First-principles data

When the gas-phase oxygen transfer Ir(EtCp)(CO) + N2O → IrO(EtCp)(CO) + N2 is calculated with transition-state theory with Eckart tunneling on ωB97M-V//ωB97X-D3(BJ) (remark: this method missed its lab check on rates; needs a change of spin, so may be far slower; another path, which needs no crossing of spins, may set the rate; overstated, as the saddle lies below the reactants; strong spin-orbit coupling is left out; a far lower saddle may exist), the log10 P_rxn (per collision, singlet channel, T = 100 °C, high-pressure limit) is -3.0, the log10 P_rxn (per collision, singlet channel, T = 200 °C, high-pressure limit) is -3.6, the log10 P_rxn (per collision, singlet channel, T = 300 °C, high-pressure limit) is -4.0 and the log10 P_rxn (per collision, singlet channel, T = 400 °C, high-pressure limit) is -4.3.
We ran r2SCAN with half a core hole on a hydroxyl's O at interstitial H (charge +1) in amorphous 2:1:1 indium-gallium-zinc oxide (remark: such values missed their lab check; a learned potential made the glass; some sites aren't minima in HSE06; some sites include a lasting rearrangement of the glass) and found that its centre of gravity of the oxygen K-edge absorption spectrum in the range 528–548 eV (broadened by 1 eV, calibrated to the experimental ZnO peak), mean for the 7 sites with 2 In and 1 Zn nearest neighbours is 539.87 eV, its O K-edge NEXAFS centroid position (528 to 548 eV, broadened by 1 eV, energy axis calibrated on the experimental ZnO peak, mean of the 8 absorbing sites with a first coordination shell of 3 In) is 539.82 eV, its normalized first moment of the O K-edge absorption spectrum over 528–548 eV (1 eV broadening, calibrated to the measured ZnO peak, 4-site average for O bound to 1 In, 1 Ga and 1 Zn) is 540.28 eV, its centre of gravity of the oxygen K-edge absorption spectrum in the range 528–548 eV (broadened by 1 eV, calibrated to the experimental ZnO peak), mean for the 3 sites with 1 In and 2 Zn nearest neighbours is 540.05 eV, its E_onset(defect) − E_onset(defect-free) for the O K edge of the same atom, averaged over 33 sites is 2.05 eV and its defect-induced shift of the O K-edge XAS onset for the same atom (lowest of 33 sites) is 0.96 eV.
When the Ca–Ca complex (Ca(Al)–Ca(Al)) in w-AlN (charge -1, spin 1/2, about Cs symmetry, nucleus: N with 2 Al at 1.84 Å and 2 Ca at 2.21 to 2.27 Å, with the most spin) is calculated with HSE06 hybrid DFT, the Np↑ − Np↓ in the atom's PAW sphere is 0.502 electrons.
When a Pt dopant on a Si site in 3C-CSi (F-43m) (ground-state structure at each charge state q) is calculated with r2SCAN meta-GGA (remark: the spin is unsure; not checked against measurements), the one third of the trace of the isotropic elastic dipole tensor, Tr(P)/3, in the -1 charge state with the Fermi energy at the valence-band edge (positive if the defect expands the lattice) is 10.7 eV.